Computed values

We ran binary-encounter-Bethe (BEB) theory on Hartree-Fock orbitals with an ωB97M-V threshold on gaseous RuCl3(NH2) (name: amidotrichlororuthenium) (remark: not checked against measurements; Hartree-Fock's electronic state may differ from DFT's) and found that its electron-impact ionization rate coefficient (Maxwellian electrons, kT = 2 eV) is 3.3e-16 m³/s, its electron-impact ionization rate coefficient (Maxwellian electrons, kT = 3 eV) is 2.9e-15 m³/s, its electron-impact ionization rate coefficient (Maxwellian electrons, kT = 5 eV) is 2e-14 m³/s and its electron-impact ionization rate coefficient (Maxwellian electrons, kT = 10 eV) is 1.1e-13 m³/s.
When gaseous TiH3 (name: titanium trihydride) is calculated with binary-encounter-Bethe (BEB) theory on Hartree-Fock orbitals with an ωB97M-V threshold (remark: not checked against measurements; Hartree-Fock's electronic state may differ from DFT's; may be too high, from the shift of the highest orbital), the electron-impact ionization rate coefficient (Maxwellian electrons, kT = 2 eV) is 7.2e-16 m³/s, the electron-impact ionization rate coefficient (Maxwellian electrons, kT = 3 eV) is 4.2e-15 m³/s, the electron-impact ionization rate coefficient (Maxwellian electrons, kT = 5 eV) is 1.9e-14 m³/s and the electron-impact ionization rate coefficient (Maxwellian electrons, kT = 10 eV) is 7.3e-14 m³/s.
When gaseous Si(NMe2)3(NEtMe) (name: tris(dimethylamino)(ethylmethylamino)silane) is calculated with binary-encounter-Bethe (BEB) theory on Hartree-Fock orbitals with an ωB97M-V threshold (remark: not checked against measurements), the electron-impact ionization rate coefficient (Maxwellian electrons, kT = 2 eV) is 1e-15 m³/s, the electron-impact ionization rate coefficient (Maxwellian electrons, kT = 3 eV) is 7e-15 m³/s, the electron-impact ionization rate coefficient (Maxwellian electrons, kT = 5 eV) is 4.4e-14 m³/s and the electron-impact ionization rate coefficient (Maxwellian electrons, kT = 10 eV) is 2.3e-13 m³/s.
We ran binary-encounter-Bethe (BEB) theory on Hartree-Fock orbitals with an ωB97M-V threshold on gaseous Zr(OMe)4(CO) (name: carbonyltetramethoxozirconium) (remark: not checked against measurements; Hartree-Fock's electronic state may differ from DFT's) and found that its electron-impact ionization rate coefficient (Maxwellian electrons, kT = 2 eV) is 4.7e-16 m³/s, its electron-impact ionization rate coefficient (Maxwellian electrons, kT = 3 eV) is 3.8e-15 m³/s, its electron-impact ionization rate coefficient (Maxwellian electrons, kT = 5 eV) is 2.6e-14 m³/s and its electron-impact ionization rate coefficient (Maxwellian electrons, kT = 10 eV) is 1.5e-13 m³/s.